Computed values

Calculations on Mg5Zn3Ta4O18 (P3) with r²SCAN yield a bulk elastic modulus of 166 GPa.